Calculations on a (11-20)-cut slab of TaSiC2 (thickness ≈ 10 Å, indices referred to the ordered cell, Hf substituted for the outermost Ta) with r2SCAN+SOC yield a density of states within about 0.2 eV of the Fermi energy of 0.269 states/eV per atom.

Calculations on a (110)-cut slab of TiN (titanium nitride) (thickness ~8 Å, Ta replacing the outermost Ti atoms) with PBE yield a density of states within about 0.2 eV of the Fermi energy of 0.577 states/eV per atom.

Calculations on a RuAl2Co(110) slab (Fm-3m) (4.1-Å-thick slab) with PBE yield a density of states within about 0.2 eV of the Fermi energy of 1.605 states/eV per atom.

With PBE, we obtain for TiNbSi2 (Immm) a density of states within about 0.2 eV of the Fermi energy of 0.483 states/eV per atom and an average vF of 5.361 10⁵ m/s.

With LDA, we obtain for a nanosheet of MoReS4 (Pm) (N = 2 layers) a density of states within about 0.2 eV of the Fermi energy of 0.488 states/eV per atom.

Calculations on a WMoSi4(100) slab (C2/m) (11.8-Å-thick slab) with PBEsol yield a density of states within about 0.2 eV of the Fermi energy of 0.438 states/eV per atom.

With PBEsol, we obtain for a (10-10) slab of ZrN (zirconium nitride) (P6_3/mmc) (8.3-Å-thick slab) a density of states within about 0.2 eV of the Fermi energy of 0.387 states/eV per atom.

With LDA (VWN), we obtain for NbRuCoAl (P4mm) a density of states within about 0.2 eV of the Fermi energy of 0.711 states/eV per atom and an average vF of 2.938 10⁵ m/s.

With optB88-vdW, we obtain for a Zr3CN2(010) slab (Immm) (4.6-Å-thick slab) a density of states within about 0.2 eV of the Fermi energy of 0.422 states/eV per atom.

With PBE, we obtain for HfSi2 (Fddd) a density of states within about 0.2 eV of the Fermi energy of 0.304 states/eV per atom.

Calculations on a CoFe(11-20) slab (R-3m) (7.5-Å-thick slab) with PBEsol (remark: doubtful) yield a density of states within about 0.2 eV of the Fermi energy of 1.152 states/eV per atom and a spin polarization near the Fermi level of -66.70 %.

With PBEsol, we obtain for ZrTiSi2 (Pmn2_1) a density of states within about 0.2 eV of the Fermi energy of 0.292 states/eV per atom.

Calculations on SnSTe (P3m1) with PBE+D3(BJ) yield a density of states within about 0.2 eV of the Fermi energy of 0.319 states/eV per atom.

Calculations on LaCu2In (Fm-3m) with r2SCAN yield a density of states within about 0.2 eV of the Fermi energy of 0.366 states/eV per atom and an average vF of 5.865 10⁵ m/s.

With r2SCAN, we obtain for RhCo (P-6m2) a density of states within about 0.2 eV of the Fermi energy of 0.773 states/eV per atom, an average vF of 4.702 10⁵ m/s, a spin polarization near the Fermi level of -49.13 % and a largest atomic spin magnetic moment of 2.083 μB.

Calculations on HfTiN (Pmn21) with PBE yield a density of states within about 0.2 eV of the Fermi energy of 0.472 states/eV per atom.